## Ti3AlC(001)/m-HfO2(001)/Ti3AlC(001) stack, O atom (bonded to 3 Hf at 2.04 to 2.21 Å; 3.1 Å from the defect's centre; 4.3 Å into the monoclinic HfO2(001) from the electrode's outer plane) at Al on Hf's site (2.8 Å into the monoclinic HfO2(001) from the electrode's outer plane) in a stack
PBEsol ΔSCF on r2SCAN geometries results
remark: atoms' shifts narrowly missed their lab check; one small model of the interface; the stack's own moments are left out; the oxide's binding energies are probably too high
core-level O 1s binding energy (from the Fermi level, calibrated to one measured line): 531.35 eV

## an O vacancy with added F near the interface of Al2O3 on Al0.25Ga0.75N(0001), 0.8 Å into the amorphous Al2O3 from interface 1, the Ga face, (0001), of Al0.25Ga0.75N against Al2O3
HSE06 hybrid DFT results
remark: one site in one model; shallow levels aren't counted
stable charge across the gap of Al0.25Ga0.75N: 1 e

## monoclinic HfO2 (P21/c), hafnium interstitial (Hf_i), charge +3, spin 1/2, about C1 symmetry, nucleus: Hf with 7 O at 2.00 to 2.33 Å and 1 Hf at 2.56 Å, 2.56 Å from the atom with the most spin
DD-PBE0 on HSE06 geometries results
net spin on the atom (in its Voronoi cell): 0.304 electrons

## InMe3 adsorbed on α-cristobalite SiO2(101) with 4.9 Si-CH3 per nm², coverage 0.61 per nm², intact
RPBE-D3//r2SCAN+rVV10 results
remark: not checked against measurements
adsorption energy (negative if bound): -0.53 eV

## interstitial-type O defect near the boundary of non-crystalline HfO2 on non-crystalline InGaZn4O7, 1.2 Å from interface 1 in a-HfO2, bonded to 2 O for q = +2 and to 2 Hf + 1 Zn for q = -2
TASK results
remark: one site in one model; shallow levels aren't counted; includes a wider rearrangement of the stack; the defect moves or rebonds away from this site; its depth differs with its charge
stable charge with the Fermi level at the VBM of amorphous InGaZn4O7: 2 e
stable charge with the Fermi level at the CBM of amorphous InGaZn4O7: -2 e

## amorphous multicomponent oxide with In, Ga and Zn cations in a mole ratio of 1:3:6, O atom (bonded to 4 Zn; 3.86 Å from the defect) at interstitial H (charge -1; as a hydroxyl; nearest metals Zn at 2.4 Å, Zn at 2.4 Å, In at 2.6 Å, Zn at 2.7 Å and Zn at 2.7 Å)
HSE06 on r2SCAN geometries results
remark: such values missed their lab check; a learned potential made the glass; metals trap two of the electrons, and in HSE06 such forms are almost never as stable as charge +1
quadrupole coupling C_Q of ¹⁷O: 2.98 MHz

## the gas-phase dissociative ionization e⁻ + InBr3(OMe2) → InBr3 + Me2O⁺ + 2 e⁻
B2GP-PLYP-D3(BJ)//ωB97X-D3(BJ) results
remark: not checked against measurements
thermochemical threshold energy at 0 K: 10.83 eV

## CH3C(O)CHCHC(CC)CC* on Ru(10-11)
rev-vdW-DF2 results
remark: this method missed its lab check
formation energy (against CH4(g), H2O(g) and H2(g)): 8.80 eV

## the reaction CH2C(O)CHC(CH)O* → CH2C(O)CHC(C)O* + H* on Rh(211)
RPBE//rev-vdW-DF2 results
activation barrier from the adsorbed reactant: 0.57 eV

## α-Al2O3, tin at the aluminum position (Sn_Al), defect charge +1, conc. 1E20 cm-3, w/o free-carrier scattering, directional avg.
PBEsol (partly with r2SCAN force constants) + T-matrix and Boltzmann transport results
remark: the same calculation in r2SCAN missed its lab check on dopants that give free carriers; the defect's scattering is probably a little low
lattice thermal conductivity at 200 K: 44.1 W/(m K)
lattice thermal conductivity at 400 K: 20.4 W/(m K)
lattice thermal conductivity at 600 K: 13.8 W/(m K)

## a-MoO3 surface (4.1 OH nm⁻²) representing the native oxide of molybdenum, reaction O-H* + Mo(NMe2)4 → O-Mo(NMe2)3* + HNMe2 (Mo(NMe2)4 = tetrakis(dimethylamido)molybdenum), 1.46 nm² supercell
r2SCAN+rVV10 results
remark: this method missed its lab check on barriers; a higher saddle may lie on the way; a structure isn't fully relaxed; an unconfirmed saddle; one patch of a glass that a learned potential made
activation barrier (from the adsorbed state): 1.02 eV
transition-state energy (relative to the separated reactants): -2.53 eV

## CO* → C* + O* on W(110)
RPBE//rev-vdW-DF2 results
activation barrier from the adsorbed reactant: 0.83 eV
energy of the transition state relative to the gas-phase reactant: -0.69 eV

## ZnO (P63mc), cleavage along the (10-10) plane, wurtzite phase, interplanar distance 1.87 Å at the cut, each surface terminated by Zn and O
PBEsol on rescaled r2SCAN geometries results
remark: not checked against measurements
relaxed work of separation (both faces together, in the 1×1 cell): 1.988 J/m²
rigid work of separation (both faces together, unrelaxed): 2.72 J/m²
peak traction (in rigid separation, estimated at r2SCAN's peak opening): 22.8 GPa

## diamond cubic Si (Fd-3m), antimony-gold pair (Sb_Si–Au_Si), overall spin moment 1 μB when the defect charge is +1, 2 μB when it is 0
DD-r2SCAN results
remark: the spin is unsure; such values missed their lab check
vertical emission energy if radiative (electron capture at charge +1): 0.77 eV
vertical photoionization energy (electron release from charge 0): 0.98 eV
vertical emission energy if radiative (hole capture at charge 0): 0.17 eV
vertical photoionization energy (hole release from charge +1): 0.38 eV

## wurtzite AlN with Zn on 4.17% of the cation sites and Zr on 4.17% of the cation sites, stress-free, one quasi-random Al44Zn2Zr2N48 cell, lowest unconstrained path found for polarization reversal in 48 formula units
HSE06 on r2SCAN+rVV10 geometries results
remark: not checked against measurements
switching barrier: 81.2 meV per formula unit

## amorphous In-Ga-Zn oxide (In:Ga:Zn = 1:3:2), O atom (bonded to 2 Ga and 1 Zn; 3.71 Å from the defect) at interstitial H (charge -1; as a hydroxyl; nearest metals Ga at 2.4 Å, Zn at 2.6 Å, In at 3.0 Å, Ga at 3.1 Å and Zn at 3.3 Å)
r2SCAN meta-GGA results
remark: such values missed their lab check; a learned potential made the glass; metals trap two of the electrons, and in HSE06 such forms are almost never as stable as charge +1; includes a lasting rearrangement of the glass
quadrupole coupling C_Q of ¹⁷O: 4.52 MHz
field-gradient asymmetry η: 0.39

## solid Zr2(NMe2)6I2, molecular crystal, sp. gr. P-1, Z(primitive) = 2
rev-vdW-DF2 results
mean Zr-I bond length: 2.938 Å
mean Zr-N bond length: 2.161 Å
mean bridged Zr-Zr distance: 3.507 Å
shortest intermolecular H-H contact: 2.10 Å
shortest intermolecular C-H contact: 2.88 Å
shortest intermolecular I-H contact: 3.16 Å

## isolated slab with 5 metal-atom layers built from bulk P21/c Hf0.5Zr0.5O2 in the (-101) orientation, layered order with Hf and Zr each on every other plane, no surface passivation
r2SCAN+rVV10 results
remark: not checked against measurements
spacing between cation layers 1 and 2 (counted from the face with the higher vacuum level): 1.776 Å
spacing between cation layers 2 and 3 (counted from the face with the higher vacuum level): 1.990 Å
spacing between cation layers 3 and 4 (counted from the face with the higher vacuum level): 1.976 Å
spacing between cation layers 4 and 5 (counted from the face with the higher vacuum level): 1.792 Å

## reaction PhEt* + O* → cyclo[C(CHCH3)CHCHCHCHCH]* + OH* on Mo(111), PhEt: ethylbenzene
rev-vdW-DF2 results
remark: this method missed its lab check
activation barrier from the separately adsorbed reactants: 0.72 eV

## wurtzite GaN containing 16.7 at.% scandium relative to total cations, (0001) thin film under 0% biaxial strain, one quasirandom Ga40Sc8N48 supercell
r2SCAN meta-GGA results
remark: not checked against measurements
lattice constant a: 3.242 Å
lattice constant c: 5.207 Å

## amorphous InGaZnO4 of low density (5.53 g/cm³), O atom (neighbours Ga at 1.83 Å (which has 4 O), In at 2.14 Å (6 O), Zn at 2.15 Å (4 O), In at 2.59 Å (5 O)), defect-free, quenched sample 7
r2SCAN ΔSCF results
remark: not checked against measurements; a learned potential made the glass
core-level O 1s binding-energy shift (relative to its element's mean in the defect-free film): 0.13 eV

## OH/NH-covered β-Si3N4(0001), with 6.0 OH nm⁻² and 6.0 NH nm⁻², tricarbonyl(trimethylenemethane)ruthenium adsorbed, 1.50 nm² supercell
r2SCAN+rVV10 results
remark: not checked against measurements; the slab has a lower form
molecular adsorption energy (negative if bound): -0.66 eV

## adsorbate-free Co(0001), F atom (in F5Mo; bonded to Mo, and to Co of the surface; F-Mo 1.94 Å, F-surface Co 2.10 Å; one of 2 alike) of reacted MoF6 (split into F5Mo (on Co) and F (on Co)), adsorption density 1.19 nm⁻²
RPBE ΔSCF on r2SCAN+rVV10 geometries results
remark: not checked against measurements; other products may be lower
core-level F 1s binding-energy shift (relative to F bonded to Mo in gaseous MoF6, after adding the adsorbate-free surface's work function): -4.00 eV

## amorphous Ga2O3, O atom (neighbours Ga at 1.82 Å (which has 3 O), Ga at 1.88 Å (4 O), Ga at 2.09 Å (6 O); 3.05 Å from the defect) at interstitial H (charge 0; as a hydroxyl; nearest metals Ga at 2.1 Å, Ga at 2.4 Å, Ga at 2.6 Å, Ga at 2.9 Å and Ga at 3.4 Å)
r2SCAN meta-GGA results
remark: a learned potential made the glass; this form is never the stable one in HSE06
net s spin on the atom (in its PAW sphere): 0.008 electrons
net p spin on the atom (in its PAW sphere): 0.077 electrons

## Zr4Al3 (P6/mmm)
TASK results
remark: not checked against measurements
Fermi surface area summed over both spins: 16.9 Å⁻²
mean Fermi velocity: 5.99 ×10⁵ m/s
density of states at the Fermi level: 0.390 states/(eV atom)

## aqueous cleavage of the B-N bond of B(OH)2-NHB(NH2)2 (a cluster model of boron nitride) by HF, 3 additional explicit water molecules, 1 M etchant, associative mechanism
ωB97M-V/SMD//B3LYP-D4 results
remark: this method missed its lab check; the change with temperature is unreliable
Gibbs energy barrier at 80 °C (largest rise from the reactants or any minimum reached first): 69.7 kJ/mol
log10 of the Eyring rate per bond in s⁻¹ (80 °C, 1 mol/L of etchant): 2.6

## formation of SiHF(SiH3)(OSiH3) and SiH4 from HF and SiH(SiH3)2(OSiH3) in aqueous solution, undissociated solutes at 1 mol L⁻¹ in pure water, no explicit solvent molecules
LC-ωPBE-D3(BJ)/SMD//B3LYP-D4 results
remark: checked against only a few measurements; the continuum hydrates HF too weakly
Gibbs energy of reaction at 25 °C: -125.6 kJ/mol

## reaction InH3(CO)(g) + e⁻ → InH2(CO)(g) + H⁻(g)
PBE0-D3(BJ)//ωB97X-D3(BJ) results
remark: not checked against measurements
thermochemical threshold energy at 0 K: 2.34 eV

## reaction Ti(N(CH3)2)2Cl2* + H* → Ti(N(CH3)2)Cl2* + HN(CH3)2* on Al-terminated Al3Ti(110)
RPBE//rev-vdW-DF2 results
activation barrier from the separately adsorbed reactants: 1.07 eV

## nitrogen–copper neutral-atom pair in isolation, most stable electronic state found, E = 0 for the dissociated atoms
scalar-relativistic ωB97M-V results
remark: not checked against measurements
interaction energy (0.4 Å apart): 815.9 eV
interaction energy (0.45 Å apart): 570.5 eV
interaction energy (0.5 Å apart): 401.8 eV
interaction energy (0.6 Å apart): 209.0 eV
interaction energy (0.7 Å apart): 116.2 eV
interaction energy (0.8 Å apart): 67.80 eV

## Ni2Al3 (P-3m1), Ru on Al's site, the 2d Al site
r2SCAN + defect scattering theory results
remark: not checked against measurements
residual resistivity in the dilute limit (averaged over directions): 60.4 μΩ cm per at.%
residual resistivity in the dilute limit (along a): 49.3 μΩ cm per at.%
residual resistivity in the dilute limit (along c): 82.8 μΩ cm per at.%

## the Σ7 (21-30)[0001] symmetric tilt grain boundary in hcp Ti
PBEsol + Landauer transport results
remark: the same calculation in r2SCAN missed its lab check; a lower structure may exist; may depend on the cell's size; its magnetic state is unsure
specific resistance: 2.39 fΩ m²
mean electron reflection probability: 60.2 %
Landauer conductance per area: 0.2518 ×10¹⁵ S/m²